Computed values

compound	case	functional	remark	initial-state O 1s binding-energy shift (relative to its element's mean in the defect-free film) [eV]	initial-state O 1s binding-energy shift (relative to the same atom without the defect) [eV]
amorphous InGaZnO4 cooled from the melt at 3 K/ps	O atom (bonded to 2 In and 1 Zn; 2.94 Å from the defect) at an O vacancy holding one H (charge -1; as H on metal; the missing O was bonded to 2 Ga and 1 Zn; nearest metals Zn at 1.4 Å, Ga at 1.4 Å, Ga at 2.0 Å, Zn at 3.4 Å and Zn at 3.7 Å)	r²SCAN	not checked against measurements; a learned potential made the glass; it may ionize in a larger cell; metals trap two of the electrons, and in HSE06 such forms are almost never as stable as charge +1; without the cell's charged background, about 0.2 eV higher per unit of positive charge; with the core hole its sign may differ	-0.53	0.07